{"compound": "monoclinic IGZO (InGaZnO₄)", "space_group": "P2/m, no. 10", "system": "aluminum–oxygen complex (Al_Ga–Oᵢ), Ga and Zn ordered in rows, charge +1, spin 1/2, about Cs symmetry, nucleus: In with 6 O at 2.09 to 2.27 Å, 3.01 Å from the atom with the most spin, mean of 2 alike", "method": "HSE06", "remark": "the isotropic part lacks core polarization", "principal ¹¹⁵In hyperfine coupling constant of smallest magnitude [MHz]": -57.7, "¹¹⁵In A-tensor principal component (middle in magnitude) [MHz]": -75.3, "largest-magnitude principal value of the ¹¹⁵In hyperfine tensor [MHz]": -77.5}
{"compound": "the aqueous cleavage of the Si-O bond of Si(OSiH3)F2-OSiH3 (a cluster model of SiO2) by F⁻ with NH4⁺", "system": "3 further explicit waters, etchant at 1 mol/L, its parts already together, associative path", "method": "LC-ωPBE-D3(BJ)/SMD//B3LYP-D4", "remark": "this method missed its lab check", "Gibbs energy change ΔG for forming the prereaction complex from the separated reactants at 25 °C [kJ mol⁻¹]": 20.7, "Gibbs free energy at 25 °C of adduct intermediate Int1 referenced to the infinitely separated reactants [kJ mol⁻¹]": -0.5, "ΔG‡(TS2) with respect to the separated reactants for Si–O bond formation at 25 °C [kJ mol⁻¹]": 28.7, "free energy of intermediate 2 (an adduct) with respect to the isolated reactants at 25 °C [kJ mol⁻¹]": 13.5, "G(TS3, 3 H transfers) − ΣG(isolated reactants) at 25 °C [kJ mol⁻¹]": 42.8, "Gibbs energy ΔG at 25 °C of the third intermediate (an adduct) referenced to infinitely separated reactants [kJ mol⁻¹]": 34.9}